- 4H-SiC (P63mc), vanadium (V, which isn't a vacancy) on Si's site next to interstitial C, 4H polytype, charge 0, spin 1/2, on the quasi-cubic site of Si, about Cs symmetry, nucleus: Si with 4 C at 1.86 to 1.90 Å, 3.11 Å from the atom with the most spin, mean of 2 alike: DD-PBE0 on HSE06 geometries (remark: the isotropic part lacks core polarization) isotropic HFCC of ²⁹Si -26.0 MHz, anisotropic part b of the silicon-29 hyperfine interaction (where A∥ = a + 2b) -1.49 MHz
- diamond cubic Si, Te–Sb defect pair (Te_Si–Sb_Si), charge 0, spin 1/2, about C3v symmetry, nucleus: Si with 3 Si at 2.33 to 2.34 Å and 1 Te at 2.57 Å, with the most spin, mean of 3 alike: hybrid DFT (HSE06) (remark: the cell is far too small for this state; the isotropic part lacks core polarization) isotropic HFCC of ²⁹Si -11.8 MHz, anisotropic part b of the silicon-29 hyperfine interaction (where A∥ = a + 2b) -9.73 MHz
- β-Si3N4 (P63/m), Ge on Si's site next to Hf on Si's site, charge -1, spin 1/2, about C1 symmetry, nucleus: Si with 4 N at 1.68 to 1.78 Å, 2.89 Å from the atom with the most spin, the higher in isotropic coupling's size of 2 such: DD-PBE0 on HSE06 geometries (remark: this charge is never the stable one; the isotropic part lacks core polarization) isotropic HFCC of ²⁹Si 1.95 MHz, anisotropic part b of the silicon-29 hyperfine interaction (where A∥ = a + 2b) -6.75 MHz